DFT results

We ran HSE06 ΔSCF on r2SCAN+rVV10 geometries on a surface Ge atom (bonded to O and 2 Ge, and to F of the adsorbate; 1.7 Å below the adsorbate-free surface's top heavy atom) beside reacted ClF3 (split into ClF (with no bond to the surface) and 2 × F (on Ge)) on OH- and H-passivated Ge(100)-2×1 (one of each per dimer, OH lining one side of the row and H the other) (surface coverage 0.78 nm⁻²) (remark: a 3p hole stands in for the 3d one; other products may be lower) and found that its E$_B$(Ge 3d5/2) (adsorbate-free surface E$_{vac}$ = 0, calibrated to one experimental line) is 35.24 eV and its Ge 3d5/2 CLS relative to the substrate component is 1.29 eV.
We ran HSE06 ΔSCF on r2SCAN+rVV10 geometries on a surface Ge atom (bonded to H and 2 Ge, and to Al of the adsorbate; 0.3 Å above the adsorbate-free surface's top heavy atom) beside reacted Al(NMe2)3 (inserted into a surface Ge-Si bond) on Si$_{0.5}$Ge$_{0.5}$(100)-(2×1) slab whose dimer atoms each carry one H (surface coverage 0.82 nm⁻²) (remark: its lab check passed, but had no case like this; one random arrangement of the alloy; a 3p hole stands in for the 3d one; other products may be lower) and found that its E$_B$(Ge 3d5/2) (adsorbate-free surface E$_{vac}$ = 0, calibrated to one experimental line) is 33.48 eV and its Ge 3d5/2 CLS relative to the substrate component is -0.20 eV.